First-principles data

formula	space group	functional	result
NiSb2O4	P4_2/mbc	r2SCAN+U+rVV10	ΔE_f -1.43 eV atom⁻¹
In2AlAs3	I-4m2	DD-r2SCANH with spin-orbit coupling	calculated electronic band gap 1.15 eV
PbCd2Cl6	P-31m	r2SCAN meta-GGA	total magnetic moment per atom 0.00 μ_B/atom
Y4CoGa12	Im-3m	r2SCAN meta-GGA	V/N 18.2 Å3/atom
Ti2Rh3Cu(111) surface	P4/mmm	r2SCAN meta-GGA	γ_surf 2.20 J/m^2
Ti5Mn4Cu	P4/mmm	r2SCAN meta-GGA	V/N 13.7 Å3/atom
Zr5Pt3	P63/mcm	r2SCAN meta-GGA	ΔE_f -0.91 eV atom⁻¹
HfNb3C4(100) surface	Cmmm	r2SCAN meta-GGA	γ_surf 1.60 J/m^2